Calculated properties

r2SCAN gives the (110) surface plane of lithium borocarbide (LiBC) (I41md, #109) a surface energy of 0.92 J/m².